ZrI3 [P63/mcm, hexagonal], tellurium-for-iodine substitution, with 16.7% tellurium; HSE06+D3(BJ); calculated width of the largest electronic gap close to E_F 0.305 eV; calculated HOMO-LUMO gap 0.000 eV
MgPb3Sn2Te6 [P-1], neutral Te vacancy (next to 3 Pb and 3 Sn), 36-atom cell; optB86b-vdW; calculated width of the largest electronic gap close to E_F 0.327 eV; calculated HOMO-LUMO gap 0.327 eV
RbBeI3 [C2/m, monoclinic], bromine-for-iodine substitution (3-fold site), 1-in-18 replacement; HISS; calculated width of the largest electronic gap close to E_F 5.307 eV; calculated HOMO-LUMO gap 5.307 eV
TlGeF2Br [P-1, triclinic]; DFT-HSE06; calculated width of the largest electronic gap close to E_F 3.937 eV; calculated HOMO-LUMO gap 3.937 eV
YGa6AlN8 [P-42m]; DFT-HSE06; calculated width of the largest electronic gap close to E_F 3.060 eV; calculated HOMO-LUMO gap 3.060 eV
CdHgS2 [I-42d, tetragonal], zinc-for-cadmium substitution, 1-in-8 replacement; DFT-r2SCAN; calculated width of the largest electronic gap close to E_F 0.682 eV; calculated HOMO-LUMO gap 0.682 eV
ScIn3GaN5 [R3m], neutral N vacancy (next to 1 Ga and 3 In), 30-atom cell; DFT-HSE06; calculated width of the largest electronic gap close to E_F 1.382 eV; calculated HOMO-LUMO gap 0.000 eV
Ti3Si5C8 [Pm], neutral Ti vacancy (site 1 of 3), 32-atom cell; optB88-vdW; calculated width of the largest electronic gap close to E_F 0.306 eV; calculated HOMO-LUMO gap 0.306 eV
LaMnSbO6 [P312, trigonal]; TASK; calculated width of the largest electronic gap close to E_F 2.365 eV; calculated HOMO-LUMO gap 2.365 eV
Ga2SnTe [I-42d]; HSEsol; calculated width of the largest electronic gap close to E_F 0.826 eV; calculated HOMO-LUMO gap 0.826 eV
Ba2LaTaO6 [R-3, rhombohedral]; mBEEF; calculated width of the largest electronic gap close to E_F 4.226 eV; calculated HOMO-LUMO gap 4.226 eV
SrGd2Al2O7 [I4/mmm], neutral O vacancy (site 1 of 3), 48-atom cell; HISS; calculated width of the largest electronic gap close to E_F 4.966 eV; calculated HOMO-LUMO gap 0.296 eV; net spin magnetisation per cell 56 μB; maximum local spin moment 6.927 μB
GeSi4C5 [C2, monoclinic], neutral missing carbon atom (site 3 of 3), 40-site supercell; DFT-r2SCAN; calculated width of the largest electronic gap close to E_F 0.705 eV; calculated HOMO-LUMO gap 0.000 eV
Al5AsSb4 [I-4, tetragonal], tellurium-for-antimony substitution, 1-in-16 replacement; r²SCAN+D3(BJ)-ATM; calculated width of the largest electronic gap close to E_F 1.490 eV; calculated HOMO-LUMO gap 0.000 eV
BaCdP2O7 [P-1, triclinic], neutral missing phosphorus atom (site 1 of 2), 44-site supercell; B3LYP; calculated width of the largest electronic gap close to E_F 3.643 eV; calculated HOMO-LUMO gap 3.643 eV; net spin magnetisation per cell 1 μB; maximum local spin moment 0.322 μB
Cd2Hg3Se2Te3 [Cm, monoclinic], neutral antisite selenium on the tellurium sublattice (next to 1 Cd and 3 Hg), 30-site supercell; CAM-B3LYP; calculated width of the largest electronic gap close to E_F 2.357 eV; calculated HOMO-LUMO gap 2.357 eV